Simulation summary

## YbAuAs [#189]
r2SCAN results
shear modulus G: 32 GPa
modulus of elasticity in tension: 85 GPa

## TcAl2 [I4/mmm], compare: structure
LDA against the same structure results
LDA energy relative to the lower-energy structure reported for its trial: 65 meV/atom

## Hg2CoSe3 [P-4m2]
r2SCAN results
volume per atom: 26.5 A^3/atom

## Rb2AgVTe4 [Fddd]
PBE results
net spin moment: 0.00 μ_B/atom

## Cs3NiCl5 [#193]
r2SCAN+U results
formation energy: -1.76 eV/atom

## BaYCo2O5 [#51]
r2SCAN results
largest site-resolved magnetic moment: 2.53 μB
volume magnetization μ_0M: 0.00 T
lowest energy among non-FM spin configurations, referenced to FM: -169 meV per magnetic atom

## Na2MnIrO6 [#146], transition: Néel
r2SCAN linear response results
Weiss constant θ from linear-response J_ij: -617 K
magnon bandwidth from linear-response theory: 104 meV

## YZrI6 [#2]
r2SCAN+rVV10 results
net spin moment: 0.00 μ_B/atom

## SrYCuS3 [#63]
HSE06 results
volume per atom: 21.8 A^3/atom

## Rb3Sb3As4 [#146]
r2SCAN results
volume per atom: 49.6 A^3/atom

## SrCaTiO4 [#40]
r2SCAN results
formation energy: -3.32 eV/atom

## Mg2PdSb [#225]
r2SCAN+rVV10 results
net spin moment: 0.00 μ_B/atom

## ZrMnNi2 [Fm-3m]
r2SCAN results
bulk elastic modulus: 147 GPa

## Mn2Fe3F15 [#5]
a study of an altermagnet's splitting in HSE06 (with r2SCAN+U's k-mesh correction) results
remark: from a coarse k-mesh
HSE06-calculated average altermagnetic (AM) splitting of opposite-spin bands: 0.147 eV

## KCdP [#187]
HSEsol results
theoretical E_g^dir: 0.98 eV
calculated density: 3.66 g cm⁻³
energy relative to the most stable decomposition products: 33 meV/atom

## CuMnCl4 [I-4]
PBE results
net spin moment: 0.67 μ_B/atom

## η-carbide Mo6Ni6C
r2SCAN results
net spin moment: 0.00 μ_B/atom

## CaYbHf2O6 [#31]
r2SCANh results
net spin moment: 0.00 μ_B/atom

## Cs10Cu2Te2Se5 [#8]
PBE results
net spin moment: 0.00 μ_B/atom

## Sc9Pt4Ge [P63/mmc]
r2SCAN results
formation energy: -0.93 eV/atom

## Ag2Ni2TiO5 [Pm]
r2SCAN+U results
formation energy: -1.53 eV/atom

## BaEuTe2 [#166]
PBE results
calculated density: 5.74 g cm⁻³
energy relative to the most stable decomposition products: 16 meV/atom
cohesive energy E_c: 3.90 eV/atom
density of states at the Fermi level: 0.33 per eV per atom

## Cu2Ge2Te3 [#166]
r2SCAN results
theoretical band-gap energy: 0.37 eV

## KWOF5 [#107]
r2SCAN+rVV10 results
theoretical band-gap energy: 4.76 eV

## K2P3 [#69]
r2SCAN+rVV10 results
formation energy: -0.56 eV/atom

## Lu(OH)3·H2O [P1]
r2SCAN+D4 results
theoretical band-gap energy: 4.75 eV

## Bi3O4Br2 [#65]
HSE06 results
theoretical band-gap energy: 0.85 eV

## Bi4Au2O9 [P-421c]
r2SCAN+rVV10 results
net spin moment: 0.00 μ_B/atom

## La2SeS2 [#62]
r2SCAN results
volume per atom: 26.2 A^3/atom

## BaLa2Ni2O6 [#139]
r2SCAN+U results
calculated density: 6.59 g cm⁻³
energy relative to the most stable decomposition products: 42 meV/atom

## V2W2GeC3 [#187]
r2SCAN results
formation energy: -0.27 eV/atom

## NiMnS2 [#166]
r2SCAN results
formation energy: -0.64 eV/atom